| compound | symmetry | system | functional | distance between Cu and its closest neighboring atom at the core, charge +1 [Å] | Löwdin charge on Cu at the dislocation core in charge state +1 [e] | distance of the lowest-energy site from the dislocation core centre, charge state +1 [Å] | excess Voronoi volume, in the undecorated dislocation core, of the lowest-energy site for defect charge +1 [%] |
|---|---|---|---|---|---|---|---|
| silicon (Si) | Fd3̄m, No. 227 | Cu_i at the Frank partial (vacancy type), Burgers vector 1/3⟨111⟩, line along ⟨110⟩, fault plane (111), core structure: 5/7 ring, with every atom fourfold, one defect per 15.4 Å of line | DFT (r2SCAN) | 2.28 | 0.78 | 1.8 | 2.8 |
| zinc oxide (ZnO) | P6₃mc, No. 186 | interstitial Cu at the ⟨a+c⟩ mixed TD, slip vector 1/3⟨11-23⟩, slip plane (11̄00), line sense [0001], minimum-energy core found, single defect in a cell 10.4 Å long along the line | DFT (r2SCAN) | 1.80 | 0.64 | 4.4 | 0.7 |